DFT results

- Pd2NaSi2 (space group I4/mmm): r2SCAN meta-GGA B0 101 GPa
- GaTa4C3(10-11) slab (space group P63/mmc): r2SCAN meta-GGA specific surface energy 2.42 J/m2
- sinoite (Si2ON2), (010) surface: r2SCAN meta-GGA specific surface energy 2.27 J/m2
- AgInTeS (space group I212121), neutral Ag vacancy: r2SCAN+rVV10 M_tot(with vacancy) − M_tot(pristine) 0.00 Bohr magnetons
- Al7Pd4Y3(20-1) slab (space group C2/m): r2SCAN+rVV10 specific surface energy 1.61 J/m2
- CuPdSr (space group Pnma): r2SCAN meta-GGA density ρ 6.75 g/cm^3, decomposition energy ΔEd (compound minus competing phases) 66 meV per atom, cohesive energy 3.60 eV atom⁻¹, total density of states (TDOS) at EF 0.36 per eV per atom
- Zr4YN6 (space group Cmcm), dilute Cu impurity: r2SCAN meta-GGA dilute heat of solution of Cu 1.46 eV, enthalpy of solution of Cu at saturation 1.46 eV, change in crystal volume on incorporating a single copper impurity 3.6 Å³, excess of the dissolution enthalpy at saturation over its element-referenced value 0.00 eV
- Ca3GeBr2 (space group Immm): HSE06 hybrid DFT total magnetic moment per atom 0.00 μB/atom
- coesite (SiO2) (space group C2/c), Zn_i: r2SCAN, against HSE06's band edges EC − ED 3.04 eV, deepest defect energy level (above the VBM or below the CBM, whichever is closer) 3.10 eV
- ZnCd2Te3 (space group Cc): r2SCAN meta-GGA density ρ 5.68 g/cm^3, decomposition energy ΔEd (compound minus competing phases) 5 meV per atom, cohesive energy 2.30 eV atom⁻¹
- Ir6TiSc17O36 (space group P1): r2SCAN meta-GGA mean atomic volume 11.7 Å^3/atom
- double perovskite NbAlCa2O6: DD-r2SCANH with spin-orbit coupling DD-r2SCANH minimum direct gap minus fundamental gap 0.07 eV
- GaPrO3 (space group Pnma): the study of doping limits (r2SCAN, against HSE06's band edges) n-type doping limit below the conduction band minimum 1.039 eV, E_pin(p-type) − E_VBM 1.14 eV
- Mn3GeC (space group Pm-3m): r2SCAN meta-GGA formation energy per atom -0.10 eV atom⁻¹
- Zr5CuPb3 (space group P63/mcm), (10-10) surface: r2SCAN+rVV10 specific surface energy 1.50 J/m2
- CaIn2Se4 (space group Cccm): r2SCAN+rVV10 density ρ 5.07 g/cm^3, decomposition energy ΔEd (compound minus competing phases) 24 meV per atom, cohesive energy 3.73 eV atom⁻¹